r²SCAN run on Pt2Ag [P21/m] finished: mean atomic volume = 15.8 Å³/atom
DD-PBE0 run on anatase TiO2 [I4_1/amd, no. 141] finished: calculated widest band gap in the vicinity of the Fermi level = 3.592 eV, calculated gap between the highest occupied and lowest unoccupied levels = 3.592 eV; vs measured: band gap 3.2 eV (anatase)
r²SCAN run on Fr4 Li1 Na3 Te4 [I-42m, no. 121] finished: electron effective mass m* = 0.22 m_0
MS2 run on Cu5Al11 [P4mm] finished: density of states within about 0.4 eV of the Fermi energy = 0.331 states/eV per atom
LDA run on Cs2 Sb1 Tl1 [P2_1/m, no. 11] finished: calculated minimum direct energy gap = 0.319 eV
r²SCAN run on Cd1 Mg3 O8 Sn2 [Imm2, no. 44], neutral cadmium-on-tin antisite defect (CdSn), 28-atom cell finished: average outward relaxation of the first-neighbor shell around the defect = 0.106 Å, maximum change in position of a host atom = 0.135 Å
r2SCAN+D3(BJ) run on Nb1 Se2 Te2 Zr1 [P2/m, no. 10], bismuth-for-tellurium substitution (BiTe), 1 in 8 finished: substitutional energy = 1.39 eV
GGA-PBEsol run on Ga1 N8 Sc6 Y1 [Pmm2, no. 25], neutral vacancy on the scandium sublattice (VSc) (site 3 of 6), 32-atom cell, from the pure elements (remark: doubtful) finished: formation enthalpy = 9.16 eV
HSE run on Cr1 F2 O8 P2 V1 [P-1, no. 2] finished: a-axis lattice constant = 5.032 Å, lattice parameter b = 5.185 Å, lattice constant c = 7.218 Å
r²SCAN run on Ag3ICl2Br6 [C2/m] finished: reciprocal of the direction-averaged inverse hole effective mass = 1.102 m_0, formation energy referenced to the C2/m phases of AgIBr2 and AgClBr2 = 4.276 meV atom⁻¹
BEEF-vdW run on Ta5Nb3Ru [Imm2] finished: density of states within about 0.4 eV of the Fermi energy = 1.030 states/eV per atom
HSE run on Au2 N1 Sr4(100) slab [I4/mmm, no. 139], 7.6 Å film finished: density of states within about 0.2 eV of the Fermi energy = 0.474 states/eV per atom
LDA run on Ag1 In3 Pt2 Y3(10-10) slab [P-62m, no. 189], 6.7 Å film finished: density of states within about 0.2 eV of the Fermi energy = 0.886 states/eV per atom
HSE06+D3(BJ) run on Mo1 Nb1 Se6 W1 [Cm, no. 8] finished: density of states within about 0.2 eV of the Fermi energy = 0.321 states/eV per atom
r²SCAN run on Bi1 Ni2 Y5 [Fmmm, no. 69], neutral vacancy on the bismuth sublattice (VBi), 32-atom cell, from the pure elements finished: formation enthalpy = 3.22 eV
GGA-PBEsol run on GeC [P-6m2] finished: calculated minimum direct energy gap = 1.312 eV